Pt-Ga compound Pt2Ga3, slab cut parallel to the (0001) plane, approx. thickness 10 Å, In instead of the outermost Ga by RPBE → D(E) averaged from about 0.2 eV below to about 0.2 eV above E_F 0.336 states/eV per atom
tetragonal ruthenium zinc silicide (Ru2ZnSi) in P4/mmm by DFT-PBE → D(E) averaged from about 0.2 eV below to about 0.2 eV above E_F 0.881 states/eV per atom, average electron speed at the Fermi level 3.896 10⁵ m/s
tetragonal lithium beryllium lead germanide (LiBe2PbGe) in P4/nmm, (100) surface, 3.9 Å thick film by DFT-PBEsol (remark: doubtful) → D(E) averaged from about 0.2 eV below to about 0.2 eV above E_F 0.379 states/eV per atom
niobium (Nb), (111) surface, 7.6 Å thick film by DFT-PBE → D(E) averaged from about 0.2 eV below to about 0.2 eV above E_F 1.086 states/eV per atom